Simulation summary

We ran r²SCAN on Li2CdSnGe (Imma) and found that its density is 5.15 g/cm³, its energy above competing phases is 46 meV/atom, its cohesive energy is 2.51 eV/atom and its states at Fermi level is 0.13 per eV per atom. We ran r2SCAN+U on MnCrSiO4 (P21/c) and found that its largest atomic moment is 4.19 μB, its magnetisation is 0.00 T and its lead of parallel spins over the best other order is -37.6 meV per magnetic atom. We ran r²SCAN on Y4B3 (Pmm2) and found that its energy of formation is -0.37 eV per atom. We ran r2SCAN+rVV10 on Y4Be4(BO4)[B3O8(OH)2](OH)6 (P1) and found that its shear modulus is 86 GPa and its Young's modulus is 215 GPa.